Calculations on Pt on Si's site next to interstitial Li in diamond cubic Si (space group Fd-3m) (charge 0, spin 1/2, about C1 symmetry, nucleus: Si with 4 Si at 2.34 to 2.36 Å, 3.81 Å from the atom with the most spin) with r2SCAN on HSE06 geometries (remark: the ground state is unsure; the isotropic part lacks core polarization) yield an isotropic hyperfine constant a(²⁹Si) of -31.2 MHz and a silicon-29 dipolar hyperfine coupling constant (A∥ − A<sub>iso</sub>)/2 of -4.24 MHz.

With DD-PBE0 on HSE06 geometries, we obtain for nitrogen incorporated on the carbon sublattice neighboring magnesium incorporated on the silicon sublattice (NC–MgSi) in 4H-SiC (space group P6<sub>3</sub>mc) (4H polytype, charge +1, spin 1, on the hexagonal site of C and the quasi-cubic site of Si, about Cs symmetry, nucleus: Si with 4 C at 1.85 to 1.88 Å, 1.85 Å from the atom with the most spin, mean of 2 alike, the lower in isotropic coupling's size of 2 such) (remark: the isotropic part lacks core polarization) an isotropic hyperfine constant a(²⁹Si) of 10.7 MHz and a silicon-29 dipolar hyperfine coupling constant (A∥ − A<sub>iso</sub>)/2 of -0.54 MHz.